compound & space group & case & functional & remark & result \\
\hline
Ru (elemental ruthenium) & P6$_{3}$/mmc, hexagonal & freestanding [10$\bar{1}$0]-oriented nanowire, 0.61 nm in diameter,, 10 atoms in one repeat length & PBEsol on rescaled r²SCAN geometries & functionals differ widely on its moments & highest atom-resolved magnetic moment 0.40 Bohr magnetons; minimum local magnetic moment (negative if antiparallel to the largest) -0.01 Bohr magnetons; Σμ_i over all atoms in the 10-atom cell 1.58 Bohr magnetons \\
elementary step NH$_{3}$* + * → NH$_{2}$* + H* on Rh(211) & - & - & RPBE//rev-vdW-DF2 & not checked against measurements & ΔE$_{r}$ (each adsorbed species calculated separately) -0.24 eV \\
gaseous OsO3F2 & - & name: difluorotrioxoosmium & ωB97X-D3(BJ) & - & Os(center)–O(ligand) distance 1.677 angstrom; Os(center)–F(ligand) distance 1.880 angstrom; ∠F–Os–F 180 °; fluorine–osmium–oxygen angle 90 °; ∠O–Os–O 120 ° \\
hydroxylated α-quartz SiO$_{2}$(0001) surface with a geminal silanol density of 9.7 OH/nm² & - & etch step (*O)2SiF(OH) + HCl(g) → (*O)SiClF(OH) + *OH (HCl breaking the Si-O back bond), surface area of 1.44 nm² per cell & rev-vdW-DF2//r²SCAN+rVV10 & not checked against measurements & adsorption energy before reaction (negative if bound) -0.27 eV; energy of the product relative to the separated reactants 0.81 eV; energy of reaction at the most stable site found, referenced to the separated reactants 0.31 eV \\
gas-phase dissociation TaCl5(NMe3) → TaCl4(NMe3) + Cl & - & - & ωB97M-V//ωB97X-D3(BJ) & not checked against measurements & 0 K bond dissociation energy 3.37 eV \\
reaction Rh(Me-amd)(CO)2* + H* → Rh(CO)2* + HMe-amd* on Si-terminated MnP-type RhSi(011) (axes b < a < c) & - & HMe-amd: N,N'-dimethylacetamidine, Me-amd: N,N'-dimethylacetamidinate & RPBE//rev-vdW-DF2 & this method puts whole depositions too far uphill & ΔE$_{r}$ (each adsorbed species calculated separately) -0.90 eV \\
bare Pnma-NiSi(010) (shortest cell edge along b) & - & surface Ni atom (bonded to 6 Si, and to Co of the adsorbate; 1.4 Å below the adsorbate-free surface's top heavy atom) beside intact adsorbed CoCp(CO)2, areal coverage of 0.89 per square nanometer & r²SCAN ΔSCF on r²SCAN+rVV10 geometries & its lab check passed, but had no case like this; the thin slab distorts; the surface is metastable, as it has a lower form; partly dissociated, with a bond stretched by over 18%; a bond of the surface opens & XPS chemical shift of Ni 2p3/2 from the substrate component -0.28 eV; Ni 2p3/2 XPS shift due to initial-state effects, measured from the substrate's own peak -0.22 eV; core-hole screening contribution to the Ni 2p3/2 BE shift relative to the substrate signal -0.06 eV \\
CoSi (cobalt monosilicide) & P2$_{1}$3, cubic & freestanding [111]-oriented nanowire, 0.98 nm in diameter,, 54-atom Co$_{27}$Si$_{27}$ repeat unit & r2SCAN & partly reconstructed from the ideal cut; magnetic here, unlike the bulk, perhaps spuriously & average relaxation-induced bond strain with respect to the ideal as-cut geometry -1.0 %; maximum internuclear distance across the wire 9.3 angstrom \\
mitrofanovite Pt$_{3}$Te$_{4}$ & - & geometry optimized at the r²SCAN level & HSE06 + Boltzmann transport with a constant relaxation time & the same calculation in r2SCAN missed its lab check on Hall coefficients for a constant mean free path; without dispersion, so weakly bound layers or chains may lie too far apart; so anisotropic that a polycrystal's value can lie far from the mean & normal Hall coefficient at 295 K (low field along a, negative for n-type conduction) 4.20 ×10⁻¹⁰ m³/C; initial slope dρ_H/dB of the ordinary Hall resistivity at 295 K for B ∥ c (negative if electron-like) 4.88 ×10⁻¹⁰ m³/C; directional mean of the ordinary Hall coefficient for ω$_{cτ}$ ≪ 1 at 295 K (R$_{H}$ < 0 for electrons) 4.42 ×10⁻¹⁰ m³/C \\
CH$_{2}$N(C)CH$_{2}$ adsorbed at the Ni-terminated (100) face of δ-Ni$_{2}$Si, with axes b < a < c & - & - & r²SCAN+rVV10//rev-vdW-DF2 & the same calculation in rev-vdW-DF2 missed its lab check & formation energy taking CH$_{4}$(g), NH$_{3}$(g) and H$_{2}$(g) as reference states 4.91 eV \\
amorphous 4:2:3 indium-gallium-zinc oxide & - & Zn atom (bonded to 5 O; 3.69 Å from the defect) at an O vacancy (charge 0; the missing O was bonded to 4 In; nearest metals In at 2.2 Å, In at 2.2 Å, In at 2.4 Å, In at 2.4 Å and In at 3.1 Å) & r2SCAN & such values missed their lab check; a learned potential made the glass & nuclear quadrupole coupling constant C_Q of ⁶⁷Zn 18.5 MHz; asymmetry η$_{Q}$ of the quadrupole coupling tensor 0.48 \\
NF3 adsorbed on amorphous Si3N4 with 4.3 NH2 and 4.3 NH per nm² & - & coverage 0.86 per nm², reacted: split into N2 (with N from the surface, unbound), 2 × F (on Si) and HF (with H from the surface, unbound), 3 F-N bonds opened & r²SCAN+rVV10 & not checked against measurements; one small patch, and a learned potential made the glass; the surface is metastable, as it has a lower form; other products may be lower & reaction energy for chemisorption from the gas, with reaction at the surface (negative = exothermic) -8.42 eV \\